Task: estimate the DFT (PBEsol) result for neutral interstitial O in HfNiZn11 (#2) (26 atoms per supercell, pure elements as reference).
Answer: formation energy -1.4 eV

Task: estimate the BEEF-vdW result for a neutral vacant O site (next to 1 Al) in Sr4MoAlO8 (#65) (28 atoms per supercell, pure elements as reference) (remark: doubtful: it includes the strain energy of another functional's geometry).
Answer: formation energy 5.1 eV

Q: What does TM give for a neutral P antisite on the Sb site (site 4 of 5) in In3Ga3PSb5 (#8) (36 atoms per supercell, pure elements as reference) (remark: doubtful: it includes the strain energy of another functional's geometry)?
A: The formation energy is -0.2 eV.

Q: What does r2SCAN+D3(BJ) give for neutral interstitial Li in SrCuTeO6 (#149) (27 atoms per supercell, pure elements as reference)?
A: The formation energy is -4.2 eV.

Q: What does r2SCAN+SOC give for a neutral In antisite on the Ru site in Y6RuIn2 (#189) (54 atoms per supercell, pure elements as reference) (remark: doubtful: it includes the strain energy of another functional's geometry)?
A: The formation energy is 0.0 eV.

Q: What does DFT (PBEsol) give for a neutral Cl vacancy in BeCu2Cl4 (I-42m) (35-atom cell, from the pure elements)?
A: The formation energy is 3.8 eV.

Q: What does hybrid DFT (HSE06) give for neutral interstitial C in TiCuAl6 (#65) (32 atoms per supercell, pure elements as reference) (remark: doubtful: it includes the strain energy of another functional's geometry)?
A: The formation energy is 2.1 eV.

Task: estimate the BEEF-vdW result for a neutral vacant Ti site in TiPd4 (#87) (Pd-rich environment, 30 atoms per supercell) (remark: doubtful: it includes the strain energy of another functional's geometry).
Answer: formation energy 0.6 eV

Task: estimate the DFT (r2SCAN) result for a neutral vacant Se site (site 3 of 4) in RbTi5Se8 (#12) (28 atoms per supercell, pure elements as reference).
Answer: formation energy 3.5 eV

Task: estimate the TM result for a neutral vacant Pt site (10-fold site) in Pt3Ni5GeSi3 (#6) (24 atoms per supercell, pure elements as reference) (remark: doubtful: it includes the strain energy of another functional's geometry).
Answer: formation energy 1.6 eV

Q: What does DFT (r2SCAN) give for a neutral Y self-interstitial in Y8Ge3PS4 (#166) (32 atoms per supercell, pure elements as reference)?
A: The formation energy is 4.4 eV.

Task: estimate the PET-OMAD-S (machine-learned potential) result for a neutral vacant Pd site (site 4 of 4) in Hf2Pd9Bi (#123) (24 atoms per supercell, pure elements as reference).
Answer: formation energy 1.5 eV

Task: estimate the DFT (PBEsol) result for a neutral Ag self-interstitial in Ag3VS3Se (#160) (32 atoms per supercell, pure elements as reference).
Answer: formation energy 0.9 eV

Task: estimate the BLYP result for a neutral Ga antisite on the Mg site (site 4 of 5) in Mg14GaSn (#123) (32 atoms per supercell, pure elements as reference) (remark: doubtful: it includes the strain energy of another functional's geometry).
Answer: formation energy -0.2 eV

Q: What does DFT (PBEsol) give for a neutral vacant Co site (site 2 of 2) in MoCo6Al (#187) (24 atoms per supercell, pure elements as reference)?
A: The formation energy is 1.9 eV.

Task: estimate the DFT (PBEsol) result for a neutral vacant Al site (site 1 of 9) in Pt5NiAl9 (#156) (45 atoms per supercell, pure elements as reference).
Answer: formation energy 2.4 eV

Q: What does LAK give for a neutral vacant As site (site 3 of 3) in ordered AlP0.25As0.75 (#6) (32 atoms per supercell, pure elements as reference) (remark: doubtful: it includes the strain energy of another functional's geometry)?
A: The formation energy is 4.5 eV.

Q: What does DFT (r2SCAN) give for a neutral vacant Tl site in TlZnCl3 (#12) (30 atoms per supercell, pure elements as reference) (remark: doubtful: it includes the strain energy of another functional's geometry)?
A: The formation energy is 3.1 eV.

Q: What does PET-MAD-S 1.6 (machine-learned potential) give for a neutral N self-interstitial in Ba5TaN4F2 (#38) (36 atoms per supercell, pure elements as reference)?
A: The formation energy is -2.9 eV.

Q: What does MS-B86bl give for a neutral Cl self-interstitial in Ca2NiTe4O10Cl2 (#2) (38 atoms per supercell, pure elements as reference) (remark: doubtful: it includes the strain energy of another functional's geometry)?
A: The formation energy is 2.0 eV.

Q: What does DFT (PBEsol) give for a neutral Hf-on-Zr antisite in Hf2ZrAl (P4/mmm) (32-atom cell, from the pure elements)?
A: The formation energy is 0.1 eV.

Q: What does hybrid DFT (HSE06) give for a neutral vacant Se site (4-fold site) in Co4InSe8 (#216) (26 atoms per supercell, pure elements as reference) (remark: doubtful: it includes the strain energy of another functional's geometry)?
A: The formation energy is 2.1 eV.

Q: What does DFT (PBEsol) give for a neutral vacant P site (4-fold site) in BaCu2P2 (#129) (30 atoms per supercell, pure elements as reference)?
A: The formation energy is 0.7 eV.

Q: What does MS0 give for a neutral Pd-on-Sc antisite in ScPd2Ni (P4/mmm) (32-atom cell, from the pure elements) (remark: doubtful: it includes the strain energy of another functional's geometry)?
A: The formation energy is 3.1 eV.